We ran RPBE//rev-vdW-DF2 on the dissociation of adsorbed NH into adsorbed H and N on NH-covered Ru(0001) (precoverage 5.9 nm⁻²) (A = 1.02 nm²) (remark: not checked against measurements) and found that its reaction energy E_rxn, non-interacting separate adsorbates is -0.10 eV.

When CH3C(O)CC(CH3)O* → CH3CCC(CH3)O* + O* on Mo(110) is calculated with RPBE//rev-vdW-DF2 (remark: not checked against measurements), the reaction energy E_rxn, non-interacting separate adsorbates is -1.64 eV.